[transition-state theory on rev-vdW-DF2//r2SCAN+rVV10] non-crystalline SiO₂ with 4.1 surface OH groups per square nanometer, Mo(CO)6 adsorbed on a full inhibitor layer of trimethoxy(phenyl)silane (bound by SiPh(OMe)3 + H* → SiC8H11O2* + CH4O; 2.1 per nm²), less one molecule per cell,, 1.45 nm² cell, gas at 10 Pa (remark: not checked against measurements; one patch of a glass that a learned potential made; the reference layer relaxed to a lower form; the slab has a lower form; with estimated vibrations): log10 θeq of the intact molecule at 250 °C, neglecting reactions = -7.0
[transition-state theory on HSE06-D3(BJ)//r2SCAN+rVV10] amorphous Si3N4 with 4.3 NH2 and 4.3 NH per nm², isopropanol adsorbed, 1.16 nm² cell, gas at 10 Pa (remark: not checked against measurements; one patch of a glass that a learned potential made; the slab has a lower form): log10 θeq of the intact molecule at 250 °C, neglecting reactions = -4.6